DFT results

DFT-PBEsol predicts that PAsTe3 (space group P21/m) has an E_f of 0.08 eV/atom.
PET-OMat-S (machine-learned potential) gives Sc2Pt2Al (space group Immm) a frequency of the lowest Γ-point optical mode (negative values denote imaginary frequencies) of 90.64 cm⁻¹.